Simulation summary

DFT-PBEsol gives Ca2SnGe (space group #38) a density of states within about 0.4 eV of the Fermi energy of 0.462 states/eV per atom, a Hill-averaged shear modulus GH of 29.86 GPa, a Hill-averaged Young's modulus of 73.58 GPa and a Poisson's ratio (Hill) of 0.232.